Relaxed structures from a DFT study of Ga on Hf's site next to La on Zr's site in HfZrO4 (Pc); polar orthorhombic phase, Hf and Zr in alternate (001) planes

They can include metastable forms, forms that only their symmetry keeps from distorting, and reference structures, such as a clean host or a free molecule. Many lattices were held, and may come from another functional. Learned potentials proposed many of the starting structures, and made any amorphous part.

A supercell with the defect (1 Ga, 23 Hf, 1 La, 96 O and 23 Zr atoms, charge -1, net moment 1 μB), relaxed in HSE06:
144
Lattice="-5.2731 -10.1022 5.0861 -5.25 5.0511 -10.1482 5.2808 -5.0511 -10.1641" pbc="T T T"
Zr -0.143 -1.169 -17.75
O -1.38 -4.842 -16.503
O -1.394 0.185 -16.512
O -0.701 -2.184 -15.942
Hf -2.408 -6.193 -15.266
Hf 0.207 -3.868 -15.239
Hf -2.438 -1.165 -15.228
O -3.707 -5.117 -14.028
O -1.124 -4.852 -13.955
O -3.807 -0.165 -13.962
O -1.175 0.186 -13.951
O -4.355 -8.436 -13.771
O -1.959 -7.212 -13.454
O 0.721 -2.845 -13.453
O -4.542 -2.844 -13.424
O -1.908 -2.15 -13.429
La -5.245 -6.45 -12.685
Zr -0.144 -6.235 -12.698
Zr 2.476 -3.87 -12.705
Zr -2.748 -3.825 -12.672
Zr -0.134 -1.183 -12.668
Zr -2.791 1.198 -12.67
Zr -2.666 -8.957 -12.643
O 3.782 -4.921 -11.472
O -1.375 -9.965 -11.368
O 1.205 -5.253 -11.416
O -1.37 -4.861 -11.409
O -4.044 -0.135 -11.4
O -1.405 0.202 -11.4
O -4.011 -10.28 -11.335
O -3.924 -5.116 -11.329
O -3.455 -7.801 -11.034
O -0.771 -7.303 -10.923
O 1.88 -2.857 -10.915
O -3.358 -2.773 -10.886
O -5.968 -2.187 -10.884
O -0.724 -2.195 -10.885
O -3.368 2.245 -10.874
O -6.049 -7.315 -10.627
Hf -2.445 -6.197 -10.159
Hf 2.808 -6.24 -10.16
Hf 0.181 -3.878 -10.161
Hf -2.421 -11.306 -10.107
Hf -5.058 -8.953 -10.072
Hf 0.193 -8.948 -10.136
Hf -5.084 -3.862 -10.131
Hf -2.444 -1.153 -10.139
Hf -5.09 1.195 -10.128
O 4.086 -4.919 -8.975
O -1.143 -9.965 -8.863
O -3.82 -5.242 -8.852
O 1.421 -5.246 -8.902
O -6.436 -4.874 -8.857
O -1.206 -4.885 -8.895
O -3.817 -0.165 -8.882
O -6.447 0.191 -8.883
O -1.184 0.188 -8.88
O -3.783 -10.278 -8.838
O 0.713 -7.904 -8.379
O -1.918 -7.265 -8.395
O 3.343 -7.22 -8.35
O -7.13 -2.193 -8.407
O -1.928 -2.174 -8.351
O -1.899 -12.308 -8.337
O -4.527 -7.932 -8.312
O -4.535 -2.863 -8.338
O 0.656 -2.905 -8.348
O -4.563 2.175 -8.317
O -7.224 -7.193 -8.227
Zr -2.742 -8.931 -7.566
Zr 2.473 -8.897 -7.615
Zr -5.413 -6.235 -7.604
Zr -0.163 -6.242 -7.612
Zr -2.78 -3.863 -7.597
Zr 2.444 -3.896 -7.622
Zr -8.07 -3.803 -7.571
Zr -5.403 -1.176 -7.616
Zr -0.144 -1.192 -7.611
Zr -2.775 1.19 -7.599
Zr -0.091 -11.343 -7.546
O 1.196 -10.187 -6.351
O -4.049 -10.28 -6.307
O -1.411 -9.993 -6.339
O -4.049 -5.232 -6.315
O 1.199 -5.236 -6.332
O -1.417 -4.882 -6.333
O -6.688 -4.844 -6.308
O -4.029 -0.18 -6.333
O -1.406 0.167 -6.342
O -9.39 -5.108 -6.194
O -8.587 -2.611 -6.049
O -0.718 -12.374 -5.767
O -3.342 -7.912 -5.779
O 1.907 -7.852 -5.823
O -0.747 -7.273 -5.836
O -5.972 -7.232 -5.762
O -3.336 -2.863 -5.782
O 1.893 -2.853 -5.807
O -5.938 -2.174 -5.791
O -0.728 -2.204 -5.803
O -3.337 2.189 -5.786
Ga -0.07 -14.048 -5.193
Hf -2.458 -11.303 -5.062
Hf -5.078 -8.924 -5.054
Hf -7.696 -6.218 -5.086
Hf -2.452 -6.228 -5.053
Hf -5.074 -3.864 -5.068
Hf 0.183 -3.863 -5.069
Hf -2.439 -1.176 -5.067
Hf 0.169 -8.91 -5.048
O -1.266 -9.868 -3.86
O -3.851 -10.318 -3.793
O -3.819 -5.225 -3.799
O -6.429 -4.868 -3.785
O -1.192 -4.873 -3.813
O -3.818 -0.176 -3.814
O -1.183 0.17 -3.827
O -8.987 -5.413 -3.611
O -2.025 -12.382 -3.338
O -4.541 -7.936 -3.271
O -7.182 -7.235 -3.288
O -1.924 -7.22 -3.263
O -4.566 -2.866 -3.272
O 0.691 -2.861 -3.272
O -1.925 -2.177 -3.268
Zr -2.743 -8.959 -2.533
Zr -5.392 -6.271 -2.523
Zr -0.154 -6.227 -2.522
Zr -2.784 -3.86 -2.526
Zr -0.151 -1.16 -2.508
O -1.424 -4.865 -1.255
O -4.038 -10.299 -1.238
O -1.425 -9.913 -1.198
O -4.053 -5.241 -1.25
O -3.358 -7.9 -0.743
O -6.003 -7.29 -0.749
O -3.377 -2.868 -0.723
O -0.744 -2.209 -0.725
Hf -5.078 -8.939 -0.008
Hf -2.455 -6.238 -0.001
Hf -2.461 -11.274 0.055
O -3.848 -10.293 1.332
O -3.807 -5.228 1.275
O -4.562 -7.905 1.718
